When the reaction CH3* → CH2* + H* on Ir(211) is calculated with rev-vdW-DF2, the C–H distance in the transition state, breaking bond is 1.57 Å, the magnitude of the TS imaginary frequency with the slab atoms held fixed is 769 cm^-1, the transition-state net Bader charge of the adsorbate is -0.16 e and the zero-point vibrational energy correction to the forward reaction barrier is -0.09 eV.
When one He atom in a-ZrO₂ (at one cell's bottleneck, in a ring of 3 Zr and 3 O atoms, centred 1.29 Å from the nearest atom of the undisturbed glass, closest contact He to O 1.98 Å, at the transition state) is calculated with r2SCAN+rVV10 (remark: a learned potential made the glass; bonds of the glass change), the Bader topological charge of He is -0.05 e, the maximum host-atom displacement is 0.84 Å and the energy cost of deforming the glass is 0.84 eV.
When CaPdSn₂ in Cmcm (r2SCAN structure, axes a < c < b) is calculated with PBEsol, the ρ₀λ product along a (constant mean free path approximation) is 19.4 ×10⁻¹⁶ Ω m², the (ρ₀λ)_b, constant mean free path is 18.0 ×10⁻¹⁶ Ω m², the ρλ along the c axis at constant λ is 14.4 ×10⁻¹⁶ Ω m² and the ρ0λ from the directionally averaged conductivity in the constant-mean-free-path approximation is 17.0 ×10⁻¹⁶ Ω m².
When aqueous [Pt(OH)3(H2O)]⁻ (square planar, singlet) is calculated with B3LYP-D4/C-PCM with no outer waters, the shortest Pt–O(hydroxo) bond distance is 1.993 Å, the longest Pt–O(hydroxide) bond length is 2.039 Å and the Pt–O(water) bond distance is 2.120 Å.
When Cu at the (10-12)[1-210] symmetric tilt grain boundary in hcp Ru (one solute atom per 0.69 nm²) is calculated with RPBE (remark: only its sign in r2SCAN was checked against measurements), the ΔW_sep per solute atom (Rice-Wang), as-cleaved solute site, negative for embrittlement is -0.32 eV.
When antipolar orthorhombic (Pbca) Hf0.5Zr0.5O2 with Ce on 6.25% of the cation sites (clamped to the polar phase's (111) plane at -3% biaxial strain, in its own lowest orientation, one quasi-random Hf15Zr15Ce2O64 cell) is calculated with r2SCAN+rVV10 (remark: not checked against measurements), the shortest edge length of the pseudo-cubic unit cell is 4.997 Å, the intermediate pseudocubic lattice parameter is 5.036 Å and the longest cell edge in the pseudocubic setting is 5.198 Å.
We ran HSE06 on vacancy-compensated 12.5 cation% Al-doped HfO₂ in the polar Pca21 structure (3.12% of O sites vacant, layer-by-layer dopant filling of adjoining cation planes stacked along a) (stress-free, Hf28Al4O62 cell) (remark: not checked against measurements; the polar phase is strongly distorted) and found that its a lattice parameter is 5.273 Å, its b-axis lattice parameter is 4.998 Å and its c-axis length is 5.061 Å.
We ran ωB97M-V//ωB97X-D3(BJ) on gaseous Fe(CO)4(NCMe) (name: (acetonitrile)tetracarbonyliron) and found that its Fe 3d AO contribution to the ionized MO (vertical ionization) is 61 %, its C 2p AO contribution to the ionized MO (vertical ionization) is 19 %, its O 2p AO contribution to the ionized MO (vertical ionization) is 13 %, its C 2s AO contribution to the ionized MO (vertical ionization) is 4 % and its RMS radius of the orbital vacated by vertical ionization is 1.5 Å.
When an isolated system of one neutral nitrogen atom and one neutral tantalum atom (lowest electronic state found, relative to the separate atoms) is calculated with scalar-relativistic LDA (remark: not checked against measurements; lacks spin-orbit coupling, which matters here), the interaction potential at an internuclear distance of 0.8 Å is 129.2 eV, the interaction potential at an internuclear distance of 0.9 Å is 71.44 eV, the interaction potential at an internuclear distance of 1 Å is 38.04 eV, the interaction potential at an internuclear distance of 1.1 Å is 18.42 eV, the interaction potential at an internuclear distance of 1.2 Å is 6.504 eV and the interaction potential at an internuclear distance of 1.3 Å is -0.827 eV.
When AlN (wurtzite), In content 16.7% of cation sites ((0001) film at -2% biaxial strain, one quasi-random Al40In8N48 cell) is calculated with PBEsol (remark: not checked against measurements), the vL along c at constant D is 9.70 km s⁻¹.
When Cu_As in monoclinic diarsenic triselenide (on the 4e site with 3 Se neighbours at a mean 2.43 Å) is calculated with r2SCAN+rVV10 with HSE06 band edges (remark: less sure for a partly filled d or f shell; may be too deep; this method missed its lab check), the charge-state transition level (2+/0) referenced to the VBM is 0.40 eV and the charge-state transition level (2+/0) under the CBM is 1.60 eV.
When an m-Hf₀.₅Zr₀.₅O₂ (001) slab in vacuum (P21/c, 3 cation layers) (Hf and Zr in alternate planes, bare) is calculated with PBEsol on r2SCAN+rVV10 geometries (remark: not checked against measurements), the bulk energy difference ΔE, parent phase minus monoclinic (P21/c) phase is 0.1 meV per cation.